{"compound": "molecular O2 interstitial defect in low-density a-InGaZnO4 (4.75 g/cc)", "system": "located by a void, where at net charge 0 it sits as triplet molecular O2, one O free of metal bonds and the other forming a 2.45 Å Zn–O bond, electron chemical potential at the CBM, gaseous O2 as reference state", "method": "r2SCAN", "remark": "a learned potential made the glass; not checked against measurements, and a related check on crystals missed; without dispersion; one site in one model; in a larger cell the conduction band may take its electrons; includes a lasting rearrangement of the glass", "formation energy in charge state -2 [eV]": -0.50}
{"compound": "a-InGaZnO (In:Ga:Zn = 1:2:1)", "system": "O atom (bonded to 1 In and 2 Ga at 1.82 to 2.26 Å), defect-free quenched configuration #1", "method": "LAK on r2SCAN geometries", "remark": "such values missed their lab check; a learned potential made the glass", "¹⁷O C_Q [MHz]": 5.19}
{"compound": "slab model of the monoclinic HfO2 (-101) surface (P21/c, free-standing, 8 cation layers)", "system": "pristine surface", "method": "r2SCAN+rVV10", "remark": "not checked against measurements", "effective coordination number (ECoN) of cation layer 1, counted from the surface (average of the two surfaces)": 5.0, "effective coordination number (ECoN) of cation layer 2, counted from the surface (average of the two surfaces)": 6.8, "effective coordination number (ECoN) of cation layer 3, counted from the surface (average of the two surfaces)": 6.7, "effective coordination number (ECoN) of cation layer 4, counted from the surface (average of the two surfaces)": 6.8}
{"compound": "silicon-rich hydrogenated amorphous silicon nitride (SiN:H) with 13% H (modelled as Si52N56H16)", "system": "reaction Si-H + HF → Si-F + H2 of one molecule with one Si-H bond, at one 1.48 Å bond picked as typical, with the attacked Si bonded to 1 H, 2 N and 1 Si, and the leaving H to 1 Si", "method": "r2SCAN on r2SCAN+rVV10 geometries", "remark": "not checked against measurements; the glass is a bond-switching model", "encounter complex energy relative to the infinitely separated molecule and glass [eV]": -0.62}
{"compound": "elementary step CHCHCHCHC(ads) → CHCHCHCH(ads) + C(ads) on tetragonal MoSi2(112) with Si termination", "method": "harmonic transition-state theory on r2SCAN+rVV10//rev-vdW-DF2", "remark": "the same calculation in rev-vdW-DF2 missed its lab check on barriers; the surface itself rearranges; the barrier may be too low, as DFT didn't follow the whole path; the saddle is mainly another motion than the bond's breaking", "log10(k_1/s⁻¹), forward step, T = 200 °C": -13.4, "log10(k_1/s⁻¹), forward step, T = 300 °C": -8.5, "log10(k_1/s⁻¹), forward step, T = 400 °C": -5.1, "log10(k_rev/s⁻¹) at 300 °C, per site at unit coverages": 2.5}
{"compound": "hydroxylated α-Al2O3(0001), with 15.3 bridging OH per nm²", "system": "band of the O-H stretch of OH bonded to two Al (one mode per cell) at the reacting site before the step O-H* + O-MoF5* → (O)2MoF4* + HF (earlier: MoF6 binds at O-H and loses F as HF), 1.4 nm² cell", "method": "rev-vdW-DF2", "average length of the bonds undergoing the stretching vibration [Å]": 0.968}
{"compound": "C dangling bond back-bonded to three Si atoms near the interface of SiO2 on the polar (0001) and (000-1) faces of 4H-SiC", "system": "0.8 Å into the 4H-SiC from interface 2, the C face, (000-1), of 4H-SiC against SiO2, total charge 0, reaction: C-H + H′2 → C-H′ + HH′", "method": "r2SCAN+rVV10", "remark": "one path at one site in one model; the same calculation in HSE06 missed its lab check", "forward energy barrier [eV]": 3.56, "reverse reaction barrier [eV]": 3.56, "reaction energy ΔE_r (E_FS − E_IS) [eV]": 0.00}
{"compound": "diamond cubic silicon", "system": "hydrogen interstitial neighboring the oxygen interstitial, ground-state configuration in each charge state", "method": "DD-r2SCAN", "P_min (q = +1, E_F at VBM), lowest principal value of the elastic dipole tensor P_ij (P > 0 for expansion) [eV]": 5.8, "median eigenvalue of P_ij for q = +1 and E_F = E_v (positive = lattice expansion) [eV]": 8.2, "highest principal component of the elastic dipole tensor, P_max (charge state +1, Fermi level at the valence band maximum, positive for expansion of the host) [eV]": 17.2}
{"compound": "NiAl (CsCl prototype), Σ5 (210)[001] symmetric tilt GB, Cl on Al site", "system": "one segregated atom for every 0.73 nm² of boundary", "method": "RPBE", "remark": "not checked against measurements; a lower, rearranged form isn't counted", "Rice-Wang strengthening energy per solute atom (positive = strengthening, negative = embrittling), solute left at its as-cleaved site [eV]": -3.13}
{"compound": "a shorted capacitor of wurtzite AlN (0001) between N-ended TiN(111) electrodes", "system": "8 cation planes thick, rock-salt TiN strained to fit the film, abrupt single-domain model", "method": "r2SCAN+rVV10", "remark": "not checked against measurements; an electrode reconstructed", "P_z(mid-film structure) − P_z(layered hexagonal) at zero field [μC cm⁻²]": 136.3, "strain normal to the interface at the film's mid-thickness, taking bulk with the same in-plane lattice as zero [%]": 0.1}
{"compound": "Al-doped 3C-SiC (F-43m, 7.6×10²⁰ cm⁻³, 1.56% of Si sites substituted)", "system": "periodically repeated neutral dopants, lattice constants fixed at the undoped r2SCAN values, no SOC", "method": "r2SCAN", "remark": "not checked against measurements", "free-hole density normalized to the dopant density (p/N_dop)": 1}
{"compound": "decomposition of surface-bound CH2C(O)CHC(C)O to surface-bound CHC(O)CHC(C)O and hydrogen adatom on Rh(211)", "method": "rev-vdW-DF2", "remark": "not checked against measurements", "reaction energy for separately adsorbed reactants and products [eV]": 0.17}
{"compound": "elementary step Mo(NH3)F5* → Mo(NH2)(HF)F4* on β-Mo2N(001) with Mo/N termination", "method": "harmonic transition-state theory on optB88-vdW//rev-vdW-DF2", "remark": "the same calculation in rev-vdW-DF2 missed its lab check on barriers; a reactant or product has no intact minimum; further bonds break past the saddle", "log10(k_1/s⁻¹), forward step, T = 200 °C": 7.6, "log10(k_1/s⁻¹), forward step, T = 300 °C": 8.6, "log10(k_1/s⁻¹), forward step, T = 400 °C": 9.3}
{"compound": "gaseous Nb(SH)2", "system": "name: bis(sulfanyl)niobium", "method": "ωB97X-D3(BJ)", "zero-point energy correction [eV]": 0.458, "lowest harmonic frequency [cm-1]": 73, "highest harmonic vibrational frequency [cm-1]": 2637}
{"compound": "dissociation of adsorbed HBr into adsorbed Br and H on Si-terminated Mo5Si3(110)", "method": "optB88-vdW//rev-vdW-DF2", "remark": "not checked against measurements", "reaction energy for separately adsorbed reactants and products [eV]": -2.01}
{"compound": "decomposition of surface-bound CH2CHCCH2 to surface-bound CH2CHCCH and hydrogen adatom on Ir(211)", "method": "RPBE//rev-vdW-DF2", "activation energy (E_a) relative to the adsorbed reactant state [eV]": 0.81}